Computed values

According to DFT (r2SCAN), ordered SrAg2Sb0.5As1.5 in P-4m2 has an interband ε2 (3 eV) of 10 and an interband ε2 (5 eV) of 6.4. At the DFT (r2SCAN) level, In3Sr2Ge2 in C2/m shows a colour CIELAB (L*) of 83, a colour CIELAB (a*) of -2, a colour CIELAB (b*) of 0.00 and a colour CIELAB (C*) of 2. According to DFT (r2SCAN), Fe2YBC in Cmcm has a largest spin moment within a sphere of 1.98 μB and a best other order less best altermagnet of -162 meV per magnetic atom. At the DFT (r2SCAN) level, Mg3Y4 in I4/mmm shows a log moment slope with log volume of -0.15 and a hydrostatic bulk modulus of 41.4 GPa.